Simulation summary

Task: estimate the DFT-r2SCAN result for intermetallic Fe2PdPt9 (P4/mmm, No. 123).
Answer: bulk resistivity times mean free path along the axis where the product is largest 14.5 ×10⁻¹⁶ Ω m² and degree of transport spin polarisation 2 %

Task: estimate the r²SCAN+rVV10 result for the strontium indium nitride Sr3InN (Pm-3m, No. 221).
Answer: mean Bader charge on strontium atoms 1.31 e, mean Bader charge on indium atoms -1.90 e and mean Bader charge on nitrogen atoms -2.02 e

Task: estimate the DFT-r2SCAN result for Ag6ClF7 (R3, No. 146).
Answer: me* 4.00 mₑ

Q: What does DFT-r2SCAN give for intermetallic PaRu3Ga2 (P-3m1, No. 164)?
A: The average volume per atom is 15.7 Å3/atom.

Task: estimate the DFT-r2SCAN result for the lanthanum neptunium oxide LaNpO5 (C2/c, No. 15).
Answer: average volume per atom 17.0 Å3/atom

Q: What does r²SCAN+U give for the lead indium neptunium chloride PbInNpCl6 (P-31c, No. 163)?
A: The Np–Cl nearest-neighbor distance is 2.76 Å, the Pb–Cl nearest-neighbor distance is 2.90 Å and the In–Cl nearest-neighbor distance is 3.21 Å.

Task: estimate the DFT-r2SCAN result for the cesium calcium hydride Cs2CaH4 (I4/mmm, No. 139).
Answer: mean Bader charge on cesium atoms 0.77 e, mean Bader charge on calcium atoms 1.51 e and mean Bader charge on hydrogen atoms -0.76 e

Q: What does DFT-r2SCAN give for Tl-1212 TlBa2PrCu2O7?
A: The G is 57.6 GPa, the modulus of elasticity in tension is 148 GPa, the Poisson coefficient is 0.28, the mass per unit volume is 7.43 g cm⁻³, the bulk modulus −V(∂P/∂V) is 111 GPa and the universal anisotropic index is 0.18.

Task: estimate the DFT-r2SCAN result for Sr2Pb(OH)8 (P21/c, No. 14).
Answer: hydrogen 1s occupation number per atom 0.3 and centre of gravity of the occupied H 1s states with respect to the top of the valence band -4.74 eV

Task: estimate the DFT-r2SCAN result for intermetallic MgGa8Al2 (P-1, No. 2) (remark: metallic, and in good metals electrons carry most of the heat).
Answer: bulk-to-shear modulus ratio 4.42, longitudinal speed of sound 3.68 km s⁻¹, transverse sound velocity 1.53 km s⁻¹, Debye velocity 1.73 km s⁻¹, Debye characteristic temperature 199 K and κph,min 0.56 W/mK

Task: estimate the r²SCAN+rVV10 result for CrN2Se2 (C2/m, No. 12).
Answer: ΔEf -0.38 eV per atom

Q: What does DFT-r2SCAN give for the barium lead fluoride BaPbF6 (R-3, No. 148)?
A: The electron density-of-states effective mass is 0.82 mₑ, the effective density of states in the conduction band at room temperature is 1.9e+19 cm⁻³, the effective mass of holes is 9.8 mₑ, the density-of-states mass md* for holes is 31 mₑ, the valence-band effective DOS at room temperature is 4.2e+21 cm⁻³ and the ΔE(VB1–VB2) is 0.00 eV.

Task: estimate the DFT-r2SCAN result for pyrochlore Tb2Ti2O7.
Answer: electron density-of-states effective mass 1.7 mₑ, effective density of states in the conduction band at room temperature 5.6e+19 cm⁻³, gap to the next-higher conduction band 0.00 eV, effective mass of holes 1.3 mₑ, density-of-states mass md* for holes 5.4 mₑ and valence-band effective DOS at room temperature 3.1e+20 cm⁻³

Q: What does DFT-r2SCAN give for intermetallic Mg5Pd2ZnIn2 (P4/mbm, No. 127)?
A: The Mg–Pd nearest-neighbor distance is 2.65 Å, the Pd–In nearest-neighbor distance is 2.84 Å and the Mg–Zn nearest-neighbor distance is 2.95 Å.

Task: estimate the DFT-r2SCAN result for intermetallic Ti3RhIrIn3 (P-6, No. 174).
Answer: N(EF) including spin-orbit coupling 0.33 per eV per atom

Q: What does DFT-r2SCAN give for intermetallic Y2MgRu (P4/mmm, No. 123)?
A: The L* value is 79, the a* is -3, the color parameter b* is 4 and the CIELAB chroma is 5.

Task: estimate the DFT-r2SCAN result for IrAu2Zn3 (Cmmm).
Answer: absorption cross section per unit volume of a small sphere in water from 400 to 700 nm 21 μm²/μm³ and absorption cross section per unit volume of a small sphere in water from 700 to 1350 nm 4.2 μm²/μm³

Q: What does DFT-r2SCAN give for Ca2NiPd2 (Immm)?
A: The G is 31.3 GPa, the modulus of elasticity in tension is 82.8 GPa, the Poisson coefficient is 0.32, the mass per unit volume is 5.83 g cm⁻³, the bulk modulus −V(∂P/∂V) is 76.8 GPa and the universal anisotropic index is 1.1.

Q: What does DFT-r2SCAN give for FeSeS (P21/c, No. 14)?
A: The zz component of the Fe electric-field-gradient tensor in its principal axis system is -2.64 ×10²¹ V/m², the asymmetry parameter of the electric field gradient at Fe is 0.84, the zz component of the Se electric-field-gradient tensor in its principal axis system is 33.0 ×10²¹ V/m², the asymmetry parameter of the electric field gradient at Se is 0.27, the zz component of the S electric-field-gradient tensor in its principal axis system is 14.0 ×10²¹ V/m² and the asymmetry parameter of the electric field gradient at S is 0.24.

Task: estimate the DFT-r2SCAN result for LaAgIn2 (I4/mmm).
Answer: Ag–In nearest-neighbor distance 3.03 Å, La–Ag nearest-neighbor distance 3.16 Å and La–In nearest-neighbor distance 3.34 Å

Q: What does r²SCAN+U give for Co3P6O20 (C2221, No. 20)?
A: The me* is 30.00 mₑ.

Task: estimate the DFT-r2SCAN result for HfMoGa (Imma).
Answer: R at λ = 450 nm 56 %, R at λ = 550 nm 55 %, R at λ = 633 nm 57 % and R at λ = 650 nm 57 %

Task: estimate the r²SCAN+U result for Cu10MgO2(PO4)6 (P-1).
Answer: energy above the convex hull 34 meV/atom and mass per unit volume 4.26 g cm⁻³

Task: estimate the DFT-r2SCAN result for intermetallic ScMg2Pt (Cmcm, No. 63).
Answer: N(EF) including spin-orbit coupling 0.49 per eV per atom and cohesive energy with SOC 3.83 eV per atom